InNbTe2 [P-6m2]
functional: vdW-DF3-opt2
formation energy: -0.3 eV per atom

Na2TiF6 [P321]
functional: r2SCAN
formation energy: -3.5 eV per atom

ordered CoAs0.75P2.25 [R3]
functional: r2SCAN
formation energy: -0.4 eV per atom

Nb2RuH2 [I4/mmm]
functional: PBE
formation energy: -0.2 eV per atom

SrHgSn [P6_3mc]
functional: r2SCANh
formation energy: -0.7 eV per atom

Zr2BeSi3 [P-6m2]
functional: r2SCAN
formation energy: -0.5 eV per atom

CsLuO2 [R3m]
functional: r2SCAN
formation energy: -2.8 eV per atom

ZrHgH2 [R-3m]
functional: r2SCAN
formation energy: -0.4 eV per atom

WO2F2 [Cc]
functional: r2SCAN+rVV10
formation energy: -2.6 eV per atom

Ca2AuIn [P4/mmm]
functional: PBE
formation energy: -0.6 eV per atom

LiBiSb2 [P-3m1]
functional: PBEsol
formation energy: -0.1 eV per atom

Y4B5C4 [Immm]
functional: r2SCAN
formation energy: -0.6 eV per atom

Tm3W2O3S4Cl3 [P3]
functional: vdW-DF-cx
formation energy: -2.3 eV per atom

CsRaOs4P4 [P4/mmm]
functional: r2SCAN
formation energy: -0.6 eV per atom

Re3B [Cmcm]
functional: r2SCAN
formation energy: -0.2 eV per atom

MgInCl3 [R3m]
functional: r2SCAN+rVV10
formation energy: -1.7 eV per atom